According to DFT-r2SCAN, RuPt in No. 166 has a DOS(E$_{F}$) (with SOC) of 0.89 per eV per atom and a SOC-corrected cohesive energy of 5.63 eV/atom.
According to DFT-r2SCAN, MnPt6Ag in P4/mmm has a DOS(E$_{F}$) (with SOC) of 0.87 per eV per atom.
At the DFT-r2SCAN level, Cr$_{4}$RuIr in No. 216 shows a DOS(E$_{F}$) (with SOC) of 0.73 per eV per atom and a SOC-corrected cohesive energy of 4.30 eV/atom.
According to r²SCAN+rVV10, Ba$_{3}$Al$_{2}$Sb$_{4}$ in No. 12 has a DOS(E$_{F}$) (with SOC) of 0.04 per eV per atom.
At the DFT-r2SCAN level, SmTl$_{3}$ in No. 221 shows a DOS(E$_{F}$) (with SOC) of 0.57 per eV per atom.
According to DFT-r2SCAN, ScZr5Ir6 in C2/m has a DOS(E$_{F}$) (with SOC) of 0.61 per eV per atom and a SOC-corrected cohesive energy of 6.77 eV/atom.
At the r²SCAN+rVV10 level, BiSb$_{7}$ in No. 6 shows a DOS(E$_{F}$) (with SOC) of 0.07 per eV per atom.
According to DFT-r2SCAN, Ba$_{2}$Ag$_{2}$Au in No. 38 has a DOS(E$_{F}$) (with SOC) of 0.53 per eV per atom.
At the DFT-r2SCAN level, Ti$_{6}$RhIr$_{5}$ in No. 12 shows a DOS(E$_{F}$) (with SOC) of 0.74 per eV per atom and a SOC-corrected cohesive energy of 6.34 eV/atom.
According to DFT-r2SCAN, YRuIrB$_{2}$ in No. 119 has a DOS(E$_{F}$) (with SOC) of 0.20 per eV per atom and a SOC-corrected cohesive energy of 6.49 eV/atom.
At the DFT-r2SCAN level, Ni$_{9}$PdSb$_{2}$ in No. 123 shows a DOS(E$_{F}$) (with SOC) of 0.78 per eV per atom.
At the DFT-r2SCAN level, Y$_{8}$Ru$_{3}$Pt$_{2}$ in No. 65 shows a DOS(E$_{F}$) (with SOC) of 0.56 per eV per atom and a SOC-corrected cohesive energy of 5.33 eV/atom.
At the DFT-r2SCAN level, Sc$_{3}$Ir$_{4}$Al in No. 47 shows a DOS(E$_{F}$) (with SOC) of 0.10 per eV per atom and a SOC-corrected cohesive energy of 6.21 eV/atom.
At the DFT-r2SCAN level, SrNi$_{2}$Bi$_{2}$ in No. 139 shows a DOS(E$_{F}$) (with SOC) of 0.52 per eV per atom.
At the DFT-r2SCAN level, MgIrGa in No. 24 shows a DOS(E$_{F}$) (with SOC) of 0.24 per eV per atom.
At the r²SCAN+rVV10 level, Rb$_{4}$MnPu$_{3}$S$_{8}$ in No. 166 shows a DOS(E$_{F}$) (with SOC) of 0.66 per eV per atom.
At the DFT-r2SCAN level, Ti$_{12}$AlSn$_{3}$ in No. 47 shows a DOS(E$_{F}$) (with SOC) of 0.79 per eV per atom.
At the DFT-r2SCAN level, Ag4BiF10 in I4/m shows a DOS(E$_{F}$) (with SOC) of 0.22 per eV per atom.
According to r²SCAN+rVV10, SrMgSb$_{2}$ in No. 139 has a DOS(E$_{F}$) (with SOC) of 0.18 per eV per atom.
According to DFT-r2SCAN, Sc2Pt2Zn3 in C2/m has a DOS(E$_{F}$) (with SOC) of 0.51 per eV per atom and a SOC-corrected cohesive energy of 4.09 eV/atom.
At the DFT-r2SCAN level, Sc$_{4}$IrZn$_{3}$ in No. 123 shows a DOS(E$_{F}$) (with SOC) of 0.65 per eV per atom and a SOC-corrected cohesive energy of 3.96 eV/atom.
At the DFT-r2SCAN level, Hf$_{3}$Mn$_{2}$In$_{3}$ in No. 189 shows a DOS(E$_{F}$) (with SOC) of 0.53 per eV per atom.
According to DFT-r2SCAN, Ra$_{2}$EuMoO$_{6}$ in No. 225 has a DOS(E$_{F}$) (with SOC) of 0.35 per eV per atom.
At the DFT-r2SCAN level, Zr$_{2}$Pd$_{3}$Pt$_{4}$ in No. 12 shows a DOS(E$_{F}$) (with SOC) of 0.57 per eV per atom.
At the DFT-r2SCAN level, SrPt2SnSb in P21/m shows a DOS(E$_{F}$) (with SOC) of 0.39 per eV per atom.
At the DFT-r2SCAN level, Mg$_{3}$PdPt$_{2}$ in No. 65 shows a DOS(E$_{F}$) (with SOC) of 0.21 per eV per atom.
At the r²SCAN+rVV10 level, La$_{4}$BiSbN in No. 63 shows a DOS(E$_{F}$) (with SOC) of 0.47 per eV per atom.
At the DFT-r2SCAN level, rhombohedral Pa3AcO8 in R-3m shows a DOS(E$_{F}$) (with SOC) of 0.40 per eV per atom.
According to DFT-r2SCAN, Pd4Pt3In in C2/m has a DOS(E$_{F}$) (with SOC) of 1.10 per eV per atom.
At the r²SCAN+rVV10 level, MnTa2Se6 in C2/m shows a DOS(E$_{F}$) (with SOC) of 0.41 per eV per atom.
According to DFT-r2SCAN, Ti$_{5}$Sb$_{3}$ in No. 62 has a DOS(E$_{F}$) (with SOC) of 0.70 per eV per atom.
At the DFT-r2SCAN level, RbPdPu$_{2}$S$_{4}$ in No. 63 shows a DOS(E$_{F}$) (with SOC) of 0.78 per eV per atom.